Calculated properties

Task: estimate the r2SCAN result for tetragonal AsNbSc (P4/nmm).
Answer: bulk modulus 132 GPa

Q: What does r2SCAN+rVV10 give for Hg2ZrS2 (P-3m1)?
A: The energy above hull is 40 meV/atom, the cohesive energy is 3.76 eV/atom, the density is 7.36 g/cm³ and the formation energy with spin-orbit coupling is -1.012 eV/atom.

Q: What does r2SCAN give for Sc3Zr2In4 (C2/m)?
A: The mean Bader charge (Sc) is 1.27 e, the mean Bader charge (Zr) is 0.60 e and the mean Bader charge (In) is -1.25 e.

Q: What does r2SCAN give for Ti2VGa3 (Immm)?
A: The electrons per atom (filled shells, Ti 3d) is 2.9, the band centre from the Fermi level (filled shells, Ti 3d) is -1.41 eV, the electrons per atom (filled shells, V 3d) is 3.9, the band centre from the Fermi level (filled shells, V 3d) is -1.45 eV, the electrons per atom (filled shells, Ga 4s) is 1.1 and the band centre from the Fermi level (filled shells, Ga 4s) is -6.73 eV.

Task: estimate the r2SCAN+U result for BaCr(AsO4)2 (C2/m).
Answer: distance to the next valence band of its spin 0.25 eV

Task: estimate the r2SCAN+rVV10 result for monoclinic CsS4ScSi (P21/m).
Answer: nearest neighbours (Si–S) 2.09 Å, nearest neighbours (Sc–S) 2.55 Å and nearest neighbours (Cs–S) 3.30 Å

Task: estimate the r2SCAN result for La2MnPd3Ge4 (P-4m2).
Answer: largest spin moment within a sphere 3.88 μB

Task: estimate the HSE06 result for tetragonal Gd2O5Pd2 (P42/m).
Answer: calculated least direct gap 3.09 eV

Q: What does r2SCAN+U give for cubic F6ScU (Fm-3m)?
A: The mean electron effective mass is 2.80 m_e.

Task: estimate the r2SCAN+rVV10 result for tetragonal Ra2S6U (P42/nmc).
Answer: formation energy -1.73 eV/atom

Task: estimate the r2SCAN+rVV10 result for monoclinic AsSbSr (Cm).
Answer: nearest neighbours (Sb–As) 2.71 Å and nearest neighbours (Sr–As) 3.23 Å

Q: What does r2SCAN give for Ti8Ga4C3N (P-3m1)?
A: The nearest neighbours (Ti–N) is 2.09 Å, the nearest neighbours (Ti–C) is 2.10 Å and the nearest neighbours (Ti–Ga) is 2.79 Å.